{"compound": "the reaction MoCp(CO)2(NO)(g) + 21/4 O2(g) → Mo(s) + 4 CO2(g) + 3 CO(g) + 1/2 N2(g) + 5/2 H2O(g)", "method": "r2SCAN+rVV10//rev-vdW-DF2", "remark": "this method missed its lab check, putting depositions too far uphill", "electronic reaction energy [eV]": -20.02, "reaction free energy with each gas at 1 bar (200 °C) [eV]": -22.56, "reaction free energy with each gas at 1 bar (300 °C) [eV]": -23.07, "reaction free energy with each gas at 1 bar (400 °C) [eV]": -23.59}
{"compound": "reaction CoCp(CO)2(g) + 12 N2O(g) → Co(s) + 7 CO2(g) + 5/2 H2(g) + 12 N2(g)", "method": "RPBE//rev-vdW-DF2", "remark": "this method missed its lab check, putting depositions too far uphill", "electronic reaction energy [eV]": -29.39, "reaction free energy with each gas at 1 bar (200 °C) [eV]": -35.89, "reaction free energy with each gas at 1 bar (300 °C) [eV]": -37.05, "reaction free energy with each gas at 1 bar (400 °C) [eV]": -38.24}
{"compound": "reaction 4 TiCpCl3(g) + 2 SiH4(g) → TiSi2(s) + 3 TiCl4(g) + 26/3 C2H2(g) + 8/3 CH4(g)", "method": "rev-vdW-DF2", "remark": "this method missed its lab check, putting depositions too far uphill", "electronic reaction energy [eV]": 17.98, "reaction free energy with each gas at 1 bar (200 °C) [eV]": 11.13, "reaction free energy with each gas at 1 bar (300 °C) [eV]": 9.79, "reaction free energy with each gas at 1 bar (400 °C) [eV]": 8.45}
{"compound": "reaction Ru(acac)3(g) + 1/2 H2(g) → Ru(s) + Hacac(g) + 2 CH2CO(g) + 5/2 C2H4(g) + CO2(g)", "system": "Hacac: acetylacetone (enol), acac: acetylacetonate", "method": "r2SCAN+rVV10//rev-vdW-DF2", "remark": "this method missed its lab check, putting depositions too far uphill", "electronic reaction energy [eV]": 4.55, "reaction free energy with each gas at 1 bar (200 °C) [eV]": 0.14, "reaction free energy with each gas at 1 bar (300 °C) [eV]": -0.70, "reaction free energy with each gas at 1 bar (400 °C) [eV]": -1.52}
{"compound": "the reaction Ni(iPr-amd)2(g) + Si2H6(g) → NiSi2(s) + 6 C2H2(g) + 4 HCN(g) + 12 H2(g)", "system": "iPr-amd: N,N'-diisopropylacetamidinate", "method": "RPBE//rev-vdW-DF2", "remark": "this method missed its lab check, putting depositions too far uphill", "electronic reaction energy [eV]": 20.41, "reaction free energy with each gas at 1 bar (200 °C) [eV]": 3.90, "reaction free energy with each gas at 1 bar (300 °C) [eV]": 1.09, "reaction free energy with each gas at 1 bar (400 °C) [eV]": -1.76}
{"compound": "reaction Mo((CH3)3CN)2(N(CH3)2)2(g) + 8/3 SiH3Cl(g) → MoSi2(s) + 2/3 SiCl4(g) + 2 CH3C(CH2)CH3(g) + 2 CH3NCH2(g) + 6 H2(g) + N2(g)", "method": "optB88-vdW//rev-vdW-DF2", "remark": "this method missed its lab check, putting depositions too far uphill", "electronic reaction energy [eV]": 2.61, "reaction free energy with each gas at 1 bar (200 °C) [eV]": -3.23, "reaction free energy with each gas at 1 bar (300 °C) [eV]": -4.26, "reaction free energy with each gas at 1 bar (400 °C) [eV]": -5.30}
{"compound": "reaction of 5 Mo(C6H6)2(g) with 6 SiH3Cl(g) to give Mo5Si3(s), 10 C6H6(g), 3 SiCl2(g) and 9 H2(g)", "method": "optB88-vdW//rev-vdW-DF2", "remark": "this method missed its lab check, putting depositions too far uphill", "electronic reaction energy [eV]": -6.91, "reaction free energy with each gas at 1 bar (200 °C) [eV]": -14.39, "reaction free energy with each gas at 1 bar (300 °C) [eV]": -15.86, "reaction free energy with each gas at 1 bar (400 °C) [eV]": -17.34}
{"compound": "the reaction Co(acac)2(g) + 2 SiH3N(CH3)2(g) → CoSi2(s) + 2 HN(CH3)2(g) + 2 CH3CCH(g) + 2 HCHO(g) + 2 CO(g) + 3 H2(g)", "system": "acac: acetylacetonate", "method": "rev-vdW-DF2", "remark": "this method missed its lab check, putting depositions too far uphill", "electronic reaction energy [eV]": 7.21, "reaction free energy with each gas at 1 bar (200 °C) [eV]": 0.93, "reaction free energy with each gas at 1 bar (300 °C) [eV]": -0.23, "reaction free energy with each gas at 1 bar (400 °C) [eV]": -1.39}